Computed values

Formula, Symmetry, System, Theory, Result
Sc3Ga4Ge2 (10-10), No. 189, 17.8 Å film, HSE06, density of states within about 0.2 eV of the Fermi level 0.405 states/eV per atom
TiSiGe, No. 6, -, RPA@r²SCAN, energy of mixing from TiSi2 and TiGe2 in the Cmcm structure 14.75 meV/atom